Computed values

Q: What does r²SCAN+rVV10 give for the etch step (*O)3Si(CH3) + H2O(g) → (*O)2Si(CH3)(OH) + *OH (H2O breaking the Si-O back bond) on amorphous SiO2 with 4.1 Si-CH3 per nm² (at the Si that starts bonded to O at 1.61, O at 1.64, O at 1.66 and C at 1.84 Å, whose 1.66 Å bond breaks, 1.45 nm² cell) (remark: one patch of a glass that a learned potential made; one site of one small amorphous model)?
A: The ZPE correction to the activation energy from the adsorbed state is -0.08 eV, the zero-point energy difference, transition state minus isolated reactants is -0.02 eV and the ZPE correction to E$_{ads}$ (before reaction) is 0.06 eV.

Q: What does r²SCAN+rVV10 give for the reaction NH2* + aniline → NHPh* + NH3 (surface group's replacement) on Si(100)-(2×1):NH$_2$,H (1 NH$_2$ + 1 H per dimer, all NH$_2$ on one side of the row) (1.18 nm² cell)?
A: The zero-point energy correction to the activation barrier from the adsorbed state is -0.09 eV, the zero-point correction to E$_{TS}$ − E(separated reactants) is -0.07 eV, the ZPE correction to E$_{ads}$ (before reaction) is 0.02 eV and the vibrational zero-point energy of the separated products relative to the separated reactants is -0.06 eV.